Simulation summary

At the PBE0-D3(BJ)/SMD//B3LYP-D4 with 12 explicit outer waters level, the acid dissociation [In(C6H4O2)(H2O)4]⁺ ⇌ [In(C6H4O2)(OH)(H2O)3] + H⁺ in water (ligand, in any protonation state: catecholate) (remark: the same calculation in ωB97M-V/SMD missed its lab check; the method's mean absolute error on like measurements is 2.2 log units) shows a pKa at 25 °C of 4.0.
At the DFT-PBEsol level, the (10-15)[1-210] symmetric tilt grain boundary in hcp Os (remark: not checked against measurements) shows a work of separation of 5.50 J/m².
At the RPBE//rev-vdW-DF2 level, the decomposition of adsorbed MoO2(HBr)(NH2) to adsorbed MoO2(NH2) and HBr over the Mo/N-terminated (001) surface of β-Mo2N (remark: only an estimate, as no saddle converged; further bonds break past the saddle) shows an activation barrier from the adsorbed reactant of 0.09 eV.
According to r2SCAN+rVV10, a Pca21 Hf0.5Zr0.5O2(001) capacitor with NiO2-terminated LaNiO3(001) electrodes under short-circuit boundary conditions (8 cation planes thick, ordered alloy, cubic perovskite LaNiO3 strained to fit the film, abrupt single-domain model, polarization counted from cubic fluorite, at the interface that the polarization points toward) (remark: not checked against measurements; the electrode is strained by up to 6.2%; an electrode reconstructed) has an areal density of contacts from the film's O to the electrode's Ni of 7.6 per nm², a shortest length of contacts from the film's O to the electrode's Ni of 1.86 Å, a mean length of contacts from the film's O to the electrode's Ni of 1.86 Å, an areal density of contacts from the film's Hf to the electrode's O of 11.4 per nm², a shortest length of contacts from the film's Hf to the electrode's O of 2.26 Å and a mean length of contacts from the film's Hf to the electrode's O of 2.34 Å.
According to transition-state theory on ωB97M-V with Lindemann falloff, the gas-phase reaction cyclo[C(CH3)(SiH3)CHCHCHCH] → cyclo[CH(CH3)CHCHCHCH] + SiH2 (remark: this method missed its lab check on main-group rates) has a log10 of the rate constant in s⁻¹ (300 °C, in 100 Pa of N2) of -12.4.
According to optB88-vdW//rev-vdW-DF2, the splitting of surface-bound BH2OCH(CH2N(CH3)2)(CH3) into surface-bound BHOCH(CH2N(CH3)2)(CH3) and one hydrogen adatom on the (111) face of nickel (remark: not checked against measurements) has a reaction energy (each species adsorbed separately) of -0.39 eV.
According to DFT-r2SCAN, a Ga atom (with a share of the trapped electrons; neighbours O at 1.89, 1.90 and 1.99 Å; nearest metal Zn at 2.58 Å; 1.32 Å from the defect) at an O vacancy (charge 0; the missing O was bonded to 2 Ga and 1 Zn; nearest metals Ga at 1.3 Å, Zn at 1.9 Å, Ga at 2.5 Å, Ga at 3.1 Å and Zn at 3.4 Å) in am-InGaZnO4 (remark: not checked against measurements; a learned potential made the glass; with the core hole its sign may differ) has an initial-state Ga 1s binding-energy shift (relative to its element's mean in the defect-free film) of -0.26 eV and an initial-state Ga 1s binding-energy shift (relative to the same atom without the defect) of -0.15 eV.
At the ωB97X-D3(BJ) level, gaseous Ru(dmbd)(CO)2⁻ (doublet, anion of: dicarbonyl(2,3-dimethylbutadiene)ruthenium) shows a shortest Ru-C distance (center to ligand) of 1.866 Å, a longest Ru-C distance (center to ligand) of 2.203 Å, a C-Ru-C angle of 97 degrees, a smallest C-Ru-dmbd angle of 124 degrees and a largest C-Ru-dmbd angle of 131 degrees.
At the RPBE//r2SCAN+rVV10 level, the reaction HCl(g) → Cl(surface) + 1/2 H2(g) on initially bare Ag(111), after adsorbing 20.8 Cl per nm² (0.86 nm² cell) (remark: r2SCAN+rVV10 missed its lab check; a rebuilt layer, which a real surface needn't reach) shows a mean reaction energy (from zero up to this coverage) of 0.10 eV.
At the DFT-HSE06 level, F incorporated on the O sublattice next to N incorporated on the O sublattice in monoclinic HfO2 [No. 14] (charge -1, spin 1/2, on the O site with 4 Hf at a mean 2.20 Å and the O site with 3 Hf at a mean 2.08 Å, about C1 symmetry, nucleus: F with 3 Hf at 2.17 to 2.29 Å, part of the defect, 2.17 Å from the atom with the most spin) (remark: in a test radical the isotropic part was over 25% off the all-electron value) shows a principal ¹⁹F hyperfine value (smallest in size) of 9.10 MHz, a principal ¹⁹F hyperfine value (middle in size) of 10.5 MHz, a principal ¹⁹F hyperfine value (largest in size) of 28.5 MHz and a core-polarization part of the isotropic ¹⁹F hyperfine coupling of -2.47 MHz.
According to r2SCAN+rVV10, monoclinic (P21/c) ZrO2 with Mg on 3.12% of the cation sites and compensating vacancies on 1.56% of the O sites (clamped to the polar phase's (001) plane at -1% biaxial strain, in its own lowest orientation, one quasi-random Zr31MgO63 cell) (remark: not checked against measurements) has a mean static permittivity (at fixed strain) of 18.7, a static permittivity normal to the film (at fixed strain, with its long axis along the film's normal and its twofold axis in the film's plane) of 16.0, a mean optical permittivity of 4.83, a lowest principal static permittivity (at fixed strain) of 15.8, a middle principal static permittivity (at fixed strain) of 20.0 and a highest principal static permittivity (at fixed strain) of 20.4.
At the r2SCAN molecular dynamics level, the recoil ejection of NH2 from the surface of structurally rearranged amorphous Si3N4 surface bearing NH2 and NH groups (NH2 launched as a whole along the outward normal, its N having 1 bond to surface Si and lying 0.75 Å below the outermost atom, 1.16 nm² surface cell, T = 0 K) (remark: not checked against measurements; a learned potential made the glass) shows an outward kinetic energy left to the NH2 once it has escaped (estimated after a recoil of 6.206 eV) of 0.30 eV and an outward kinetic energy left to the NH2 once it has escaped (estimated after a recoil of 7.251 eV) of 1.49 eV.
According to ωB97M-V//ωB97X-D3(BJ), the removal of one hydrogen atom from an isolated C4H2 molecule to leave CHCCC (parent molecule: butadiyne) (remark: not checked against measurements) has a bond dissociation energy at 0 K of 5.52 eV.
At the r2SCAN-D4//ωB97X-D3(BJ) level, the gas-phase abstraction Ru(EtCp)(dmpd) + CH3 → Ru(cyclo[C(CH2CH2)CHCHCHCH])(dmpd) + CH4 (dmpd: 2,4-dimethylpentadienyl) (remark: the same calculation in ωB97M-V missed its lab check on transition metals' reaction enthalpies) shows a reaction enthalpy at 298 K of 34.1 kJ/mol.
According to DFT-r2SCAN, slip by 1/3[-12-10] on the (10-11) plane in Zr [No. 194] (remark: not checked against measurements) has a unstable stacking fault energy (relaxed only along the normal) of 693 mJ/m², a fraction of the slip at the energy's maximum (relaxed only along the normal) of 0.5 and a greatest restoring stress (relaxed only along the normal) of 7.55 GPa.
According to RPBE on rescaled r2SCAN geometries, interstitial C diffusion in CoSi [No. 198] (remark: not checked against measurements) has a migration barrier for diffusion in three dimensions (without zero-point energy) of 0.52 eV and a migration barrier for diffusion in three dimensions (with zero-point energy from r2SCAN) of 0.48 eV.
At the transition-state theory on r2SCAN+rVV10 level, the reaction [C5H7O2]* + MoCp2H2 → H* + [C5H7O2]MoH(C5H5)2* (MoCp2H2 = bis(cyclopentadienyl)dihydridomolybdenum) at a full inhibitor layer of acetylacetone (enol) (bound by Hacac → C5H7O2* + ½ H2; 3.3 per nm²) on bare (110) face of molybdenum (surface cell area 1.54 nm², p = 10 Pa) (remark: not checked against measurements; from a constrained structure, not a true saddle; its electronic state is in doubt; the final products' energy is unknown; with estimated vibrations) shows a log10 of the net rate per site in s⁻¹, ignoring competing reactions (150 °C) of -70.3, a log10 of the net rate per site in s⁻¹, ignoring competing reactions (250 °C) of -57.1 and a log10 of the net rate per site in s⁻¹, ignoring competing reactions (350 °C) of -48.1.
According to B2GP-PLYP-D3(BJ)//ωB97X-D3(BJ), the electron-induced loss of a singly charged iodine cation from gas-phase BHI2 leaving neutral BHI and 2 free electrons (remark: not checked against measurements) has a thermochemical threshold energy at 0 K of 13.77 eV.
At the DFT-HSE06 level, a vacancy of O next to a vacancy of O in α-quartz SiO2 [P3221] (charge +1, spin 1/2, about C1 symmetry, nucleus: Si with 4 O at 1.61 to 1.62 Å, 3.07 Å from the atom with the most spin) (remark: this charge is never the stable one; the isotropic part lacks core polarization) shows an isotropic ²⁹Si hyperfine coupling a of -23.5 MHz and an axial ²⁹Si hyperfine coupling b (A∥ = a + 2b) of -1.78 MHz.
At the scalar-relativistic MP2 level, a free pair of neutral strontium and rhenium atoms (spin-polarized (unrestricted), lowest state found) (remark: unlike r2SCAN's) shows a net number of unpaired spins (2.6 Å apart) of 5.
According to scalar-relativistic r2SCAN, a free pair of neutral boron and potassium atoms (pair energy minus the sum of the isolated-atom energies, lowest state found) (remark: not checked against measurements) has an interaction energy (0.07 Å apart) of 12160.1 eV, an interaction energy (0.1 Å apart) of 7204.4 eV, an interaction energy (0.125 Å apart) of 5078.9 eV, an interaction energy (0.15 Å apart) of 3771.9 eV, an interaction energy (0.2 Å apart) of 2288.3 eV and an interaction energy (0.25 Å apart) of 1480.5 eV.
According to DFT-r2SCAN, polar orthorhombic (Pca21) Hf0.5Zr0.5O2 with Al on 6.25% of the cation sites and compensating vacancies on 1.56% of the O sites (clamped to the polar phase's (001) plane at -3% biaxial strain, in its own lowest orientation, one quasi-random Hf15Zr15Al2O63 cell) (remark: not checked against measurements) has a calculated band gap (counting any defect levels) of 4.07 eV.
At the PBEsol on HSE06 geometries level, Cd on a lattice site in diamond cubic Si [No. 227] (charge 0, spin 1, about C3v symmetry, nucleus: Si with 3 Si at 2.33 Å and 1 Cd at 2.47 Å, 4.18 Å from the atom with the most spin) (remark: the ground state is unsure) shows a net spin on the atom (in its Voronoi cell) of 0.017 electrons.
According to DFT-r2SCAN, a stack of nitrided SiO2 on Si0.75Ge0.25(110) strained to Si (interface no. 2) (remark: one small model of the interface; the same calculation in HSE06 missed its lab check) has a valence band offset (VBM of Si0.75Ge0.25 less that of amorphous SiO2) of 3.30 eV and a conduction band offset (CBM of amorphous SiO2 less that of Si0.75Ge0.25) of 2.51 eV.